FeNi2Te4 [#12] by GGA-PBEsol -> average DOS within approximately ±0.2 eV of the Fermi level 0.807 states/eV per atom, spin polarization near the Fermi level -9.24 %, highest spin magnetic moment among all atomic sites 0.352 Bohr magnetons
ZrNi2Sb [#225] by LDA (VWN) -> average DOS within approximately ±0.2 eV of the Fermi level 0.373 states/eV per atom, mean carrier speed at the Fermi energy 6.005 10⁵ m/s
Sn2PSe2 [R-3m], +1.6% uniaxial strain along [11-20] by HSE06+D3(BJ) -> average DOS within approximately ±0.2 eV of the Fermi level 0.190 states/eV per atom
ordered Ge0.5Sn0.5STe [#164] by HSE06 hybrid DFT -> average DOS within approximately ±0.2 eV of the Fermi level 0.320 states/eV per atom
Ir3CuAl6 [P3m1], -1% biaxial strain in the (0001) plane by GGA-PBEsol -> average DOS within approximately ±0.2 eV of the Fermi level 0.379 states/eV per atom, total energy per atom referenced to zero strain 2.912 meV atom⁻¹, avg. in-plane stress (+ = tension) -3.041 GPa
YCu [#63] by LDA (VWN) -> average DOS within approximately ±0.2 eV of the Fermi level 0.827 states/eV per atom, mean carrier speed at the Fermi energy 3.134 10⁵ m/s
Ni2C [#136] by r2SCAN meta-GGA -> average DOS within approximately ±0.2 eV of the Fermi level 0.350 states/eV per atom
TiZr2C2 [#71], +1% biaxial strain in the (001) plane by DFT-LDA -> average DOS within approximately ±0.2 eV of the Fermi level 0.517 states/eV per atom
BaNbAs2 [R-3m], on the lattice of BaNbP2 by GGA-PBEsol -> average DOS within approximately ±0.2 eV of the Fermi level 0.569 states/eV per atom, mean carrier speed at the Fermi energy 3.937 10⁵ m/s
TiNbW2C3 [#8] by r2SCAN meta-GGA -> average DOS within approximately ±0.2 eV of the Fermi level 0.285 states/eV per atom
D019 Co3Pt, spins 120° order by GGA-PBEsol (remark: doubtful) -> average DOS within approximately ±0.2 eV of the Fermi level 2.991 states/eV per atom, highest spin magnetic moment among all atomic sites 0.656 Bohr magnetons, energy relative to the state initialized with parallel spins 296.4 meV per Co atom
NiAuSn8 [#21], -3% biaxial strain in the (001) plane by DFT-LDA -> average DOS within approximately ±0.2 eV of the Fermi level 0.401 states/eV per atom
NaTaF3 [#74], on the lattice of NaVF3 by DFT-LDA (remark: doubtful: a missing or small moment may come from starting with too little spin, or none) -> average DOS within approximately ±0.2 eV of the Fermi level 1.018 states/eV per atom
Ni4Al [#87] by HSE06 hybrid DFT -> average DOS within approximately ±0.2 eV of the Fermi level 0.490 states/eV per atom
AgInGa5 [#123] by DFT-LDA -> average DOS within approximately ±0.2 eV of the Fermi level 0.391 states/eV per atom
RbAg3F6 [#65] by GGA-PBEsol -> average DOS within approximately ±0.2 eV of the Fermi level 0.411 states/eV per atom
BaSrFe2O6 [P4/mmm], +4.5% shear strain between [001] and [100] by OFR2 -> average DOS within approximately ±0.2 eV of the Fermi level 0.217 states/eV per atom, highest spin magnetic moment among all atomic sites 2.995 Bohr magnetons
Ta2SnS4Se2 [#156] by vdW-DF-cx -> average DOS within approximately ±0.2 eV of the Fermi level 0.696 states/eV per atom
ordered Sc3Hf0.5Zr0.5 [#25] by GGA-PBEsol -> average DOS within approximately ±0.2 eV of the Fermi level 1.690 states/eV per atom
Mg2Zr2Mn [#139], -3% uniaxial strain along [110] by vdW-DF -> average DOS within approximately ±0.2 eV of the Fermi level 0.773 states/eV per atom
WNb6 [#139] by r2SCAN meta-GGA -> average DOS within approximately ±0.2 eV of the Fermi level 1.253 states/eV per atom
Ag2Co3 [#139] by MVS -> average DOS within approximately ±0.2 eV of the Fermi level 1.038 states/eV per atom, spin polarization near the Fermi level -77.31 %, highest spin magnetic moment among all atomic sites 1.931 Bohr magnetons
TaZnAl2 [#139] by HSE12s -> average DOS within approximately ±0.2 eV of the Fermi level 0.313 states/eV per atom, mean carrier speed at the Fermi energy 6.137 10⁵ m/s, G_Hill 98.34 GPa, Hill-averaged Young's modulus 238.7 GPa, elastic stiffness constant C11 219.2 GPa, elastic stiffness constant C12 135.4 GPa
Co2PtTiSi2 [P-4m2] by rSCAN -> average DOS within approximately ±0.2 eV of the Fermi level 0.980 states/eV per atom
vanadium tetraphosphide (VP4) [#15], +0.5% biaxial strain in the (100) plane by GGA-PBEsol -> average DOS within approximately ±0.2 eV of the Fermi level 0.453 states/eV per atom, total energy per atom referenced to zero strain 0.579 meV atom⁻¹, avg. in-plane stress (+ = tension) 1.232 GPa
LaRu3B2 [#191] by HSE06 hybrid DFT -> average DOS within approximately ±0.2 eV of the Fermi level 0.521 states/eV per atom
chromium nitride (CrN) [#194], -2% uniaxial strain along [1-100] by r2SCAN meta-GGA -> average DOS within approximately ±0.2 eV of the Fermi level 0.661 states/eV per atom, total energy per atom referenced to zero strain 6.149 meV atom⁻¹, axial stress under uniaxial loading (tensile positive) -11.94 GPa
NbCr3C4 [#221], -1% biaxial strain in the (001) plane by SCAN+rVV10 -> average DOS within approximately ±0.2 eV of the Fermi level 0.527 states/eV per atom, spin polarization near the Fermi level 75.94 %, highest spin magnetic moment among all atomic sites 2.364 Bohr magnetons
Co3CuInSb [#156] by r2SCAN meta-GGA -> average DOS within approximately ±0.2 eV of the Fermi level 0.615 states/eV per atom, spin polarization near the Fermi level -42.73 %, highest spin magnetic moment among all atomic sites 1.285 Bohr magnetons
LaPdIn4Ga2 [P4/mmm] by GGA-PBEsol -> average DOS within approximately ±0.2 eV of the Fermi level 0.292 states/eV per atom
Sr2AgAuBi2 [#115], +2% uniaxial strain along [100] by GGA-PBEsol -> average DOS within approximately ±0.2 eV of the Fermi level 0.097 states/eV per atom, total energy per atom referenced to zero strain 1.855 meV atom⁻¹, axial stress under uniaxial loading (tensile positive) 0.995 GPa
NiAl5 [#164] by HSE06 hybrid DFT -> average DOS within approximately ±0.2 eV of the Fermi level 0.303 states/eV per atom